Calculated properties

When InAlP2 (space group P3m1) is calculated with PET-OMat-S+D3(BJ) (machine-learned potential), the cell volume per atom is 22.8 A^3/atom. We ran r²SCAN on Ca2MgTe3 (space group Immm) and found that its relative permittivity εr (electronic contribution, averaged over directions) is 6.385 and its polarization-averaged long-wavelength refractive index is 2.527. We ran AM05 on WN (space group Cm) and found that its density of states within about 0.2 eV of the Fermi energy is 0.132 states/eV per atom. When Lu2CrO6 (space group I-42m) is calculated with TASK (remark: doubtful), the direction-averaged hole mass mh (harmonic mean) is 2.490 m0. We ran PBEsol on BaMgAu2In2 (space group P-3m1) and found that its C33 is 74.04 GPa, its C44 is 17.38 GPa, its Poisson's ratio νH in the Hill approximation is 0.338, its isotropic aggregate VP is 3.140 km s⁻¹, its transverse acoustic velocity vT in polycrystalline form is 1.553 km s⁻¹ and its Debye temperature from elastic constants is 177.0 K. We ran r²SCAN on TiMoHfC3 (space group P3m1) and found that its density of states within about 0.4 eV of the Fermi energy is 0.331 states/eV per atom. We ran HSE06 on Pd5Ag3 (space group Cmmm) and found that its calculated energy band gap is 0.00 eV. We ran AM05 on MgCdS2 (space group I41/amd) and found that its cell volume per atom is 18.8 A^3/atom.